* amorphous HfO<sub>2</sub> surface at a coverage of 6.7 F atoms per nm², F atom (bonded to W, and to Hf of the surface; one of 3 alike) of intact adsorbed WF6, coverage 0.84 per nm²: PBEsol ΔSCF on r2SCAN+rVV10 geometries (remark: its lab check passed, but had no case like this; one small patch, and a learned potential made the glass; the surface is metastable, as it has a lower form; a bond of the surface opens) F 1s core-level binding energy (CLBE, from the surface's pre-adsorption vacuum level, aligned to one measured peak) 690.88 eV